Computed values

With GGA-PBEsol, we obtain for YNi₄Ga in No. 65 a ΘD (elastic) of 420.9 K.
Calculations on Cd₂Mg₅Se₇ in No. 160 with r²SCAN yield a ΘD (elastic) of 230.5 K.
With GGA-PBEsol, we obtain for KBO₂ in No. 122 a ΘD (elastic) of 658.0 K.
Calculations on Cu₂GeS₃ in No. 44 with r²SCAN yield a ΘD (elastic) of 355.4 K. Experimentally, Cu2GeS3 (Cc) has a Debye temperature of 254 K (300 K).
With PET-OMat-S (machine-learned potential), we obtain for CuInSn in No. 166 a ΘD (elastic) of 200.9 K.
With SevenNet-l3i5 (machine-learned potential), we obtain for Gd3GaO in P-4m2 a ΘD (elastic) of 245.2 K.
Calculations on Y₄AsN₃ in No. 221 with vdW-DF2 yield a ΘD (elastic) of 495.5 K.
Calculations on InGaAlAs3 in P3m1 with GGA-PBEsol yield a ΘD (elastic) of 304.4 K.
Calculations on Cd₇ZnSe₈ in No. 156 with GGA-PBEsol yield a ΘD (elastic) of 185.9 K.
With GGA-PBEsol, we obtain for RbAlO₂ in No. 122 a ΘD (elastic) of 375.2 K.
Calculations on ZrTiBSe in No. 160 with GGA-PBEsol yield a ΘD (elastic) of 535.8 K.
Calculations on ZnBi₂SnO₆ in No. 146 with GGA-PBEsol yield a ΘD (elastic) of 260.4 K.
With PET-OMat-S+D3(BJ) (machine-learned potential), we obtain for TiVSn₂O₈ in No. 71 a ΘD (elastic) of 602.4 K.
With GGA-PBEsol, we obtain for V₂NiCu in No. 123 a ΘD (elastic) of 440.6 K.
Calculations on AgLu₂AsSe₂ in No. 119 with GGA-PBEsol yield a ΘD (elastic) of 108.8 K.
Calculations on In₃GaAs₂Sb₂ in No. 12 with GGA-PBEsol yield a ΘD (elastic) of 206.3 K.
With GGA-PBEsol, we obtain for Ba₄CaS₅ in No. 166 a ΘD (elastic) of 271.8 K.
With r²SCAN, we obtain for HfAg₂Au in No. 139 a ΘD (elastic) of 214.8 K.
Calculations on K₄InIBr₄ in No. 87 with GGA-PBEsol yield a ΘD (elastic) of 150.0 K.
With HSE, we obtain for FrPtH in No. 63 a ΘD (elastic) of 103.8 K.
Calculations on Ru₃Zn in No. 123 with GGA-PBEsol yield a ΘD (elastic) of 454.2 K.
Calculations on Zr₂VIn in No. 123 with GGA-PBEsol yield a ΘD (elastic) of 277.0 K.
Calculations on GaAl₃AsSb₃ in No. 38 with rev-vdW-DF2 yield a ΘD (elastic) of 283.0 K.
With rVV10, we obtain for Y₂AsPSe₈ in No. 5 a ΘD (elastic) of 178.6 K.